Q: What does r2SCAN+U give for MgV$_3$O$_6$ [P1]?
A: The mean Bader charge (Mg) is 1.76 e, the mean Bader charge (V) is 2.01 e and the mean Bader charge (O) is -1.30 e.

Q: What does DFT (r2SCAN) give for Sc4Ga2O [P21/m]?
A: The mean Bader charge (Sc) is 1.48 e, the mean Bader charge (Ga) is -2.25 e and the mean Bader charge (O) is -1.43 e.

Q: What does r2SCAN+rVV10 give for Na2LiInSb2 [Ibam]?
A: The mean Bader charge (Na) is 0.83 e, the mean Bader charge (Li) is 0.86 e, the mean Bader charge (In) is 0.31 e and the mean Bader charge (Sb) is -1.42 e.

Task: estimate the r2SCAN+rVV10 result for HgHfSe$_2$ [R$\bar{3}$m].
Answer: mean Bader charge (Hg) 0.04 e, mean Bader charge (Hf) 2.06 e and mean Bader charge (Se) -1.05 e

Q: What does r2SCAN+rVV10 give for Hf$_2$ZrSe$_6$ [C2/m]?
A: The mean Bader charge (Hf) is 2.09 e, the mean Bader charge (Zr) is 2.04 e and the mean Bader charge (Se) is -1.04 e.

Task: estimate the r2SCAN+rVV10 result for alpha-SnS [Pnma].
Answer: mean Bader charge (Sn) 1.02 e and mean Bader charge (S) -1.02 e

Task: estimate the DFT (r2SCAN) result for V$_5$Si [Cmmm].
Answer: mean Bader charge (V) 0.27 e and mean Bader charge (Si) -1.35 e

Q: What does r2SCAN+rVV10 give for RbLiPdCl6 [P312]?
A: The mean Bader charge (Rb) is 0.89 e, the mean Bader charge (Li) is 0.91 e, the mean Bader charge (Pd) is 1.07 e and the mean Bader charge (Cl) is -0.48 e.

Task: estimate the DFT (r2SCAN) result for TlEuMnS$_3$ [P2$_1$/m].
Answer: mean Bader charge (Tl) 0.62 e, mean Bader charge (Eu) 1.65 e, mean Bader charge (Mn) 1.25 e and mean Bader charge (S) -1.17 e

Q: What does r2SCAN+rVV10 give for SrEu2SbBr3 [P4/mmm]?
A: The mean Bader charge (Sr) is 1.49 e, the mean Bader charge (Eu) is 1.43 e, the mean Bader charge (Sb) is -1.88 e and the mean Bader charge (Br) is -0.83 e.

Q: What does r2SCAN+rVV10 give for SrMgAsBr [R$\bar{3}$m]?
A: The mean Bader charge (Sr) is 1.51 e, the mean Bader charge (Mg) is 1.59 e, the mean Bader charge (As) is -2.31 e and the mean Bader charge (Br) is -0.80 e.

Task: estimate the r2SCAN+rVV10 result for monoclinic Rb2ThI4Cl2 [No. 12].
Answer: mean Bader charge (Rb) 0.86 e, mean Bader charge (Th) 2.38 e, mean Bader charge (I) -0.67 e and mean Bader charge (Cl) -0.72 e

Task: estimate the DFT (r2SCAN) result for Hf$_2$CoPd [C2/m].
Answer: mean Bader charge (Hf) 1.50 e, mean Bader charge (Co) -1.56 e and mean Bader charge (Pd) -1.43 e

Task: estimate the DFT (r2SCAN) result for Ca$_2$BiTaO$_6$ [P2$_1$/m].
Answer: mean Bader charge (Ca) 1.60 e, mean Bader charge (Bi) 1.92 e, mean Bader charge (Ta) 2.98 e and mean Bader charge (O) -1.35 e

Q: What does DFT (r2SCAN) give for W$_4$Cr$_3$ [P6/mmm]?
A: The mean Bader charge (W) is -0.08 e and the mean Bader charge (Cr) is 0.11 e.

Q: What does DFT (r2SCAN) give for LaScSn [I4/mmm]?
A: The mean Bader charge (La) is 1.26 e, the mean Bader charge (Sc) is 0.98 e and the mean Bader charge (Sn) is -2.24 e.